Simulation summary

With r²SCAN+rVV10, we obtain for a normal Si-Si bond in the near-interface region of SiO2 on (001)-oriented Si (model 3) (1.6 Å into the Si from interface 1, total charge 0, reaction: Si-Si + HF → Si-F + H-Si) (remark: one path at one site in one model; an end point may not be fully relaxed; not checked against measurements) a forward barrier of 1.78 eV, a reverse barrier of 2.02 eV and a reaction energy (final less initial state) of -0.24 eV.
Calculations on a Si dangling bond (backed by three Si) near the interface of HfO2 on Si(001) (0.7 Å into the Si from interface 2, the lower (001) face of Si against HfO2, total charge 0, reaction: Si• + NH3 → Si-NH2 + H) with r2SCAN meta-GGA (remark: one path at one site in one model; the released atom ends up bonded, not free; more than one step, with one saddle converged; not checked against measurements) yield a forward barrier of 1.10 eV and a reverse barrier of 1.18 eV.
Calculations on the •Si≡N3 defect near the interface of Si3N4 on polar-face GaN (1.0 Å into the amorphous Si3N4 from interface 2, the N face, (000-1), of GaN against Si3N4, total charge 0, reaction: Si-H + H2O → Si-OH + H2) with r2SCAN meta-GGA (remark: one path at one site in one model; not checked against measurements) yield a forward barrier of 1.83 eV, a reverse barrier of 1.51 eV and a reaction energy (final less initial state) of 0.32 eV.
Calculations on an O vacancy near the interface of amorphous HfO2 on amorphous SiO2 (2.7 Å into the amorphous HfO2 from interface 1, total charge +2, reaction: H in the O vacancy + H on a nearby anion → the vacancy + H2) with r2SCAN meta-GGA (remark: one path at one site in one model; not checked against measurements) yield a forward barrier of 1.14 eV, a reverse barrier of 0.24 eV and a reaction energy (final less initial state) of 0.90 eV.
With HISS, we obtain for oxygen vacancy (V_O) close to the interface between amorphous HfO2 and amorphous InGaZnO4 (0.7 Å into the amorphous HfO2 from interface 2, total charge +1, reaction: H in the O vacancy → the vacancy + H on a nearby anion) (remark: one path at one site in one model; not checked against measurements) a forward barrier of 2.09 eV, a reverse barrier of 0.56 eV and a reaction energy (final less initial state) of 1.52 eV.
Calculations on a regular In-O bond near the interface of amorphous HfO2 on amorphous In3GaZn2O8 (2.3 Å into the amorphous In3GaZn2O8 from interface 1, total charge 0, reaction: In-O + H2 → In-H + H-O) with HSE06 hybrid DFT (remark: one path at one site in one model; the bonds that change differ from those named; not checked against measurements) yield a forward barrier of 1.05 eV, a reverse barrier of 0.39 eV and a reaction energy (final less initial state) of 0.66 eV.
Calculations on regular Hf-O bonding site near the all-amorphous interface of HfO2 on InGa3Zn2O8 (3.0 Å into the amorphous HfO2 from interface 1, total charge 0, reaction: Hf-O + H2 → Hf-H + H-O) with r2SCAN meta-GGA (remark: one path at one site in one model; the reactants have a lower arrangement; not checked against measurements) yield a forward barrier of 0.42 eV.
With r2SCAN meta-GGA, we obtain for a Si₂Ge≡Ge• centre near the SiO2/relaxed Si0.25Ge0.75(001) interface (1.4 Å into the Si0.25Ge0.75 from interface 1, total charge +1, reaction: Ge-H + H in a bond of the channel → bare Ge + H2) (remark: one path at one site in one model; the reactants have a lower arrangement; the same calculation in HSE06 missed its lab check) a forward barrier of 0.77 eV and a reaction energy (final less initial state) of -0.11 eV.